DFT results

[r²SCAN+rVV10] BaAgN [C2/m], at 300 K (remark: metallic, and in good metals electrons carry most of the heat; the lattice part leaves out scattering by electrons, so may be too high): a-axis phonon thermal conductivity κ_ph = 1.6 W m-1 K-1, lattice thermal conductivity along the b axis = 1.1 W m-1 K-1, lattice part of the thermal conductivity along c = 0.96 W m-1 K-1
[r²SCAN] W₇Mo [Im3̄m, #229], for T = 300 K: ω at 50% κ_ph accumulation = 121 cm-1, ω at 90% κ_ph accumulation = 170 cm-1
[HSE06 with spin–orbit coupling] pyrite-type PdN₂ [Pa3̄, #205], electrons in the conduction band: maximum PF/τ at 300 K = 90 ×10¹⁰ W/(m K² s), maximum PF/τ at 600 K = 160 ×10¹⁰ W/(m K² s), maximum PF/τ at 900 K = 220 ×10¹⁰ W/(m K² s)
[HSE06 with spin–orbit coupling] Ca₃Al₂Si₂ [Immm, #71]: intrinsic σ/τ along the a axis at 300 K = 230 ×10¹⁸ per Ω m s, intrinsic σ/τ along the a axis at 600 K = 230 ×10¹⁸ per Ω m s, intrinsic σ/τ along the a axis at 900 K = 220 ×10¹⁸ per Ω m s, intrinsic b-axis conductivity normalised by the relaxation time τ at 300 K = 230 ×10¹⁸ per Ω m s, intrinsic b-axis conductivity normalised by the relaxation time τ at 600 K = 230 ×10¹⁸ per Ω m s, intrinsic b-axis conductivity normalised by the relaxation time τ at 900 K = 230 ×10¹⁸ per Ω m s